First-principles data

When NbVCo2Sn2 (P6_3/mmc) is calculated with DFT (r2SCAN), the magnetization M is 0.00 Bohr magnetons per atom.
We ran DFT (r2SCAN) on AlB2-type ZrB2 (P6/mmm) and found that its magnetization M is 0.00 Bohr magnetons per atom.
We ran r2SCAN+rVV10 on Zn2BeMoN4 (I-4) and found that its magnetization M is 0.00 Bohr magnetons per atom.
When Co3TiO6 (R3) is calculated with r2SCAN+U, the magnetization M is 0.70 Bohr magnetons per atom.